According to RPBE, chlorine at the coincidence interface joining Ru(0001) to bcc Ta(110) (0.76 nm² of interface per solute atom, supercell with 6:5 surface cells, rotation angle 19.5°, in-plane strains in Ta of 0.2% and -1.8%) (remark: the same calculation in r2SCAN missed its lab check; an idealized interface, with no sites tried inside the Ta; the conductor would break within itself first) has a Rice-Wang change in work of separation per solute atom, solute on the Ta fracture surface (negative if embrittling) of -5.45 eV.
At the r2SCAN level, phosphorus trapped by the carbon vacancy in WC (space group P-6m2) (6 W and 8 C around the phosphorus atom) shows a d$_{min}$(P-W) of 2.30 Å, a d$_{min}$(P-C) of 2.85 Å and a P offset from the closest perfect-lattice C position (a vacancy) of 0.00 Å.
According to PBE0-D3(BJ)//ωB97X-D3(BJ), a reaction intermediate of TaBr$_{5}$ + TiCl$_{4}$ → TaBr$_{4}$Cl + TiBrCl$_{3}$ (ligand exchange, gas phase) (in the singlet state, with the new bonds and those yet to be cleaved) (remark: not checked against measurements) has an enthalpy change from the free reactants at 298 K of -35.7 kJ mol⁻¹.
According to r2SCAN ΔSCF on r2SCAN+rVV10 geometries, a C atom (in C5HF6O2; bonded to H and 2 C) of reacted hexafluoroacetylacetone (enol) (split into C5HF6O2 (on Ti) and H (on O)) on pristine (110) facet of rutile-type TiO$_{2}$ (at a coverage of 0.87/nm²) (remark: not checked against measurements; other products may be lower) has a C 1s core-level shift relative to C bonded to H and 2 C in gas-phase Hhfac of -1.33 eV, an initial-state part of the C 1s shift (relative to C bonded to H and 2 C in gaseous Hhfac) of 0.22 eV and a final-state (screening) part of the C 1s shift (relative to C bonded to H and 2 C in gaseous Hhfac) of -1.55 eV.
At the r2SCAN+rVV10 level, an unsupported 5-cation-layer HfO$_{2}$ (111) slab cleaved from the centrosymmetric orthorhombic Pbcn phase (Miller indices referred to a 4.9 × 5.7 × 5.2 Å cell, under -3% biaxial strain, clean surfaces) (remark: this method missed its lab check; it may have no barrier to the lower form; only metastable) shows a Δd_1,2/d$_{bulk}$ (cation layers counted from the higher-vacuum-level face) of 3.0 %, a Δd_2,3/d$_{bulk}$ (cation layers counted from the higher-vacuum-level face) of -1.9 %, a Δd_3,4/d$_{bulk}$ (cation layers counted from the higher-vacuum-level face) of -4.1 % and a Δd_4,5/d$_{bulk}$ (cation layers counted from the higher-vacuum-level face) of -5.5 %.
At the HSE06 on r2SCAN geometries level, an O atom (bonded to 3 In and 1 Ga; 3.21 Å from the defect) at an O vacancy holding one H (charge +1; as H on metal; the missing O was bonded to 1 In, 1 Ga and 1 Zn; nearest metals Ga at 1.8 Å, Zn at 2.0 Å, In at 2.2 Å, In at 3.3 Å and In at 3.7 Å) in amorphous In-Ga-Zn-O (In:Ga:Zn = 10:1:1) (remark: such values missed their lab check; a learned potential made the glass; the structure isn't a minimum in HSE06) shows a ¹⁷O QCC (C_Q) of 3.11 MHz.
At the r2SCAN level, an O atom (bonded to 4 Zn; 3.28 Å from the defect) at interstitial H (charge -1; as a hydroxyl; nearest metals Zn at 2.0 Å, Zn at 2.3 Å, Zn at 2.5 Å, Zn at 2.5 Å and Zn at 2.8 Å) in amorphous In-Zn oxide (In:Zn = 1:5) (remark: not checked against measurements; a learned potential made the glass; it may ionize in a larger cell; metals trap two of the electrons, and in HSE06 such forms are almost never as stable as charge +1; without the cell's charged background, about 0.2 eV higher per unit of positive charge; with the core hole its sign may differ) shows an initial-state contribution to the O 1s binding energy shift from the average over O atoms in the defect-free film of -0.14 eV and an O 1s BE shift (initial state only, same atom, defective minus pristine) of -0.30 eV.
According to r2SCAN + harmonic transition-state theory, a Si dangling bond (backed by three Si, a centre of the Pb family) near the interface of SiO$_{2}$/Si(001) interface (model 3) (0.9 Å into the Si from interface 1, total charge 0, reaction: Si-H + H′2 → Si-H′ + HH′) (remark: one path at one site in one model; only H's modes are counted; no tunnelling; the same calculation in HSE06 missed its lab check) has a H/D KIE for the forward step at 125 °C of 2.6, a H/D KIE for the forward step at 400 °C of 2.2, a k$_{H}$/k$_{D}$ for the reverse reaction at 125 °C of 2.7 and a k$_{H}$/k$_{D}$ for the reverse reaction at 400 °C of 2.3.
At the LAK on r2SCAN geometries level, an O atom (bonded to 3 Ga; 2.50 Å from the defect) at an O vacancy holding one H (charge +1; as H on metal; the missing O was bonded to 2 Ga and 1 Zn; nearest metals Ga at 1.7 Å, Zn at 2.2 Å, Ga at 2.2 Å, Zn at 2.8 Å and Ga at 3.2 Å) in amorphous In-Ga-Zn oxide (In:Ga:Zn = 2:3:1) (remark: such values missed their lab check; a learned potential made the glass; includes a lasting rearrangement of the glass) shows a ¹⁷O QCC (C_Q) of 5.91 MHz.
According to r2SCAN, an O atom (bonded to 1 In, 1 Ga and 1 Zn; 3.76 Å from the defect) at interstitial H (charge +1; as a hydroxyl; nearest metals Zn at 2.4 Å, In at 2.7 Å, In at 2.7 Å, Zn at 2.9 Å and Zn at 3.0 Å) in amorphous In-Ga-Zn-O (In:Ga:Zn = 2:1:3) (remark: such values missed their lab check; a learned potential made the glass) has a ¹⁷O QCC (C_Q) of 5.15 MHz and an EFG asymmetry parameter η of 0.21.
According to HSE06, monoclinic (P21/c) HfO$_{2}$ with N on 3.12% of the anion sites and H on 3.12% of the anion sites (σ = 0, Hf$_{32}$O$_{60}$N$_{2}$H$_{2}$ supercell) has a one third of the trace of the static dielectric tensor at fixed strain of 16.8, a minimum principal value of the static relative permittivity tensor at fixed strain of 14.6, a median principal value of the static relative permittivity tensor, constant strain of 17.6 and a largest eigenvalue of the static dielectric tensor at fixed strain of 18.3.
According to r2SCAN, substitutional Ta on the Ga site in zinc-blende GaP (space group F-43m) (ground-state configuration in each charge state) (remark: the spin is unsure; not checked against measurements) has a (0/-1) charge transition level above the VBM of 1.81 eV, a pressure coefficient of the energy separation from the VBM up to the (0/-1) level of -9 meV/GPa and a shift per unit pressure of the (0/-1) trap depth measured from the conduction band edge, E$_{C}$ − E$_{T}$ of -10 meV/GPa.
According to r2SCAN+rVV10//rev-vdW-DF2, CH3CHCH2 adsorbed on Si-terminated Mo5Si3(110) (remark: the same calculation in rev-vdW-DF2 missed its lab check) has an E$_{ad}$ (negative = bound) of -1.55 eV and a formation energy relative to CH$_{4}$(g) and H$_{2}$(g) of 1.62 eV.
At the r2SCAN ΔSCF on r2SCAN+rVV10 geometries level, a C atom (in C9H21O3Ti; bonded to H, O and 2 C; one of 3 alike) of the adsorbed product of the step O-H* + Ti(OiPr)4 → O-Ti(OiPr)3* + iPrOH on hydroxylated (111) surface of bixbyite-type In$_{2}$O$_{3}$ with a bridging OH coverage of 3.4 nm⁻² (at a coverage of 0.56/nm²) (remark: its lab check passed, but had no case like this; the product may have lower forms) shows an E$_{B}$(C 1s) (adsorbate-free surface E$_{vac}$ = 0, calibrated to one experimental line) of 290.82 eV.
At the rev-vdW-DF2 level, the band of the symmetric C-H stretch of CH3 bonded to Si (one mode per cell) at the reacting site after the step SiH3CH3(g) → SiH2CH3* + H* (at the two atoms of one dimer (bare Si and bare Si)) on clean Si0.5Ge0.5(001)-2×1 (2.5 nm² cell) (remark: the product may have lower forms) shows a harmonic vibrational wavenumber ν̃ of 2935 cm⁻¹.
At the LDA level, an antiparallel bilayer of GaSe-type AlSe sliding from AbbA BaaB to AbbA CbbC stacking (sites lettered from the bottom, anions in capitals) (remark: not checked against measurements) shows an in-plane lattice parameter a constrained to the monolayer value of 3.696 Å, an E$_{barrier}$ for interlayer sliding out of AbbA BaaB stacking of 13.40 meV per unit cell, a sliding barrier per area (out of AbbA BaaB stacking) of 1.133 meV/Å², an interlayer sliding barrier from the AbbA CbbC stacking of 9.64 meV per unit cell and a peak interlayer shear stress (out of AbbA BaaB stacking) of 246 MPa.